First-principles data

Calculations on Ti2Ni3 (Cmcm) (+3% uniaxial strain along [100], other dimensions held) with r²SCAN yield a mean nearest-neighbour distance of 2.467 Å, a shortest Ni–neighbor distance in the first coordination shell of 2.440 Å and a longest center-to-vertex distance in the Ni coordination polyhedron of 2.849 Å.